hybrid DFT (HSE06) gives CoAgCu6 (Pmm2) a mean density of states in a window of roughly ±0.4 eV centred on EF of 0.284 states/eV per atom and a highest spin magnetic moment among all atomic sites of 2.039 μB.

DFT (r2SCAN) gives Pt3Ni4 (No. 71) (spins alternating (010) planes) a mean density of states in a window of roughly ±0.4 eV centred on EF of 1.138 states/eV per atom, a highest spin magnetic moment among all atomic sites of 0.893 μB and a relative energy E_rel (FM-initialized state taken as zero) of 49.46 meV per Ni atom.

r²SCAN-L gives TaSe5 (No. 63) (at 4.5 GPa) a mean density of states in a window of roughly ±0.4 eV centred on EF of 0.340 states/eV per atom.

DFT (r2SCAN) predicts that TaPt6Ga (No. 65) has a mean density of states in a window of roughly ±0.4 eV centred on EF of 0.295 states/eV per atom and an energy per atom referenced to the P4/mmm atomic arrangement of 24.15 meV per atom.